formula	symmetry	functional	atomic volume [Å3/atom]
KPdHfF7	Pnna	r2SCAN meta-GGA	14.3
RbNaFe2Br8	C2/m	r2SCAN+U+rVV10	34.2
CuAu6Zn3	P2_1/m	r2SCAN meta-GGA	15.8
Rh2NbIn	P4/mmm	r2SCAN meta-GGA	16.1
Hf5Fe4Co	P4/mmm	r2SCAN meta-GGA	15.5
LaAs3O9	C222_1	r2SCAN meta-GGA	15.6
Bi2CdIrO8	Cmmm	r2SCAN meta-GGA	13.4
Rb2LiGdBr6	Fm-3m	r2SCAN+rVV10	32.4
Na2Cu2S3	C2/m	r2SCAN meta-GGA	18.0
LiTlPaSe3	P2_1/m	r2SCAN+rVV10	28.4
Ce4Fe3B6	R-3m	r2SCAN meta-GGA	13.8
Mn3AsN	I4/mcm	r2SCAN meta-GGA	13.7
KRhNp2S4	Cmcm	r2SCAN meta-GGA	23.4
CsPtIO6	P312	r2SCAN meta-GGA	17.8
Lu(CO3)(OH)	P2_12_12_1	r2SCAN meta-GGA	9.9
Ta5Ga2Al	I4/mcm	r2SCAN meta-GGA	16.7